Simulation summary

At the r²SCAN+rVV10 level, Th3Tl5 (space group Cmcm) shows a net magnetic moment of 0.00 μB per atom.

According to r²SCAN+rVV10, monocalcium dialuminate (space group R-3) has a net magnetic moment of 0.00 μB per atom.

According to r²SCAN, Zr7TiO16 (space group P1) has a net magnetic moment of 0.00 μB per atom.

According to r²SCAN, Sc3O3(OH)2F (space group Pmn21) has a net magnetic moment of 0.00 μB per atom.

According to r²SCAN+rVV10, Sn(NH3)Br2 (space group Cm) has a net magnetic moment of 0.00 μB per atom.

At the r²SCAN level, BiSiO2N (space group P4mm) shows a net magnetic moment of 0.00 μB per atom.

According to r²SCAN, PtBe2 (space group Fm-3m) has a net magnetic moment of 0.00 μB per atom.

According to r²SCAN, YCu2Al (space group Fm-3m) has a net magnetic moment of 0.00 μB per atom.